ordered Ba2C2Br0.5Cl0.5 (C2) by HSE06 (remark: doubtful: it includes the strain energy of another functional's geometry) => ΔHf -0.83 eV atom⁻¹
Cu2FeSiSe4 (Fmm2), neutral silicon-site vacancy, relative to the pure elements, supercell of 32 atoms by r²SCAN => formation energy E_f 2.31 eV
Ru4Cu3O12 (Im-3), phosphorus dopant on an oxygen site, substitution level 1/24 by HSE06 => electronic density of states near the Fermi level (within about 0.4 eV) 0.260 states/eV per atom
V2Rh3 (Immm) by HLE17 => electronic density of states near the Fermi level (within about 0.2 eV) 1.188 states/eV per atom
ZrRhPdAu (Pmmm), zinc dopant on a palladium site, substitution level 1/8 by r²SCAN => electronic density of states near the Fermi level (within about 0.4 eV) 0.536 states/eV per atom
Ta3Nb2VC6 (010) (C2/m), film thickness 4.7 Å by HSE06 => electronic density of states near the Fermi level (within about 0.2 eV) 0.385 states/eV per atom
ZrPtSe2Te2 (P3m1) by rev-vdW-DF2 => electronic density of states near the Fermi level (within about 0.4 eV) 0.252 states/eV per atom
SrZnGa2 (Cmcm) by PET-OMAD-S (machine-learned potential) => bulk modulus B0 50 GPa
ScCuSe2 (P2/m) by GGA-PBEsol => Hill shear modulus 34.76 GPa, Hill Young's modulus EH 88.98 GPa, Poisson's ratio (Voigt–Reuss–Hill average) 0.280
Ca2PbBr6 (10-10) (P-31m), film thickness 18.9 Å by HSE06 => electron affinity χ 2.41 eV
TaMn4Rh (F-43m), ruthenium dopant on a rhodium site, substitution level 1/4 by GGA-PBEsol => ΔE_sub 0.15 eV
Na2TlPS4 (100) (I-42m), film thickness 3.5 Å by HISS+SOC => electron affinity χ 3.61 eV